At the HSE level, Zn_Pt in Pt₂Al₃ in P-3m1 (1 in every 18 substituted) shows a substitution energy of 2.65 eV. According to GGA-PBEsol, C_P in enargite-type copper selenophosphate (1 in every 4 substituted) has a substitution energy of 2.41 eV. At the r2SCAN+D3(BJ) level, Mo_Zr (next to 3 N) in Zr₃CN in R3m (1 in every 21 substituted) shows a substitution energy of 1.86 eV. According to rVV10, In_Sn (site 1 of 2) in TiSn₂PtSe₈ in P3m1 (1 in every 6 substituted) has a substitution energy of 0.15 eV. According to HSE, Au_Mg in MgYAl₄ in P-3m1 (1 in every 6 substituted) (remark: doubtful: it includes the strain energy of another functional's geometry) has a substitution energy of -0.17 eV. According to DFT-LDA, Ga substituting for Al in a sheet of AlAsSiS (1 in 12) (remark: doubtful: it includes the strain energy of another functional's geometry) has a substitution energy of 0.49 eV. According to MACE-MPA-0 (machine-learned potential), Hf substituting for Ba in Ba2LaTaO6 in R-3 (1 in 8) has a substitution energy of 1.47 eV. At the GGA-PBEsol level, vanadium replacing Nb (6-fold site) in hexagonal perovskite Ba₅Nb₄O₁₅ (1 in every 4 substituted) shows a substitution energy of 1.95 eV.